First-principles data

According to HISS, an O vacancy with added S near the interface of amorphous HfO2 on amorphous In2O3 (5.4 Å into the amorphous HfO2 from interface 1) (remark: one site in one model; one charge is only metastable; the defect moves or rebonds away from this site; a nearby site is lower; a lower state of another sort isn't counted; includes a wider rearrangement of the stack; an unsure charge correction; its depth differs with its charge; the same calculation in HSE06 missed its lab check) has a transition level above valence band of amorphous In2O3 (+6/+5) of 5.23 eV.